First-principles data

| formula | space group | case | functional | remark | energy relative to the ferromagnetic start [meV per Co atom] |
|---|---|---|---|---|---|
| SrZrCo4As4 | C2/m, No. 12 | spin-restricted | WC | doubtful: it includes the strain energy of another functional's geometry | 55.06 |
| beta-Co | - | ferromagnetic (111) sheets with alternating magnetization | DFT (PBEsol) | doubtful | 130.2 |
| Co3In2Te2 | R-3m, No. 166 | ferromagnetic (0001) sheets with alternating magnetization | BLYP | doubtful: it includes the strain energy of another functional's geometry | 27.77 |
| CoAg2Al2 | R-3m | no spin | DFT-LDA | doubtful: it includes the strain energy of another functional's geometry | 0.08 |
| CoBr2 | P-3m1 | spins alternating (10-11) planes | DFT-LDA | doubtful | -106.8 |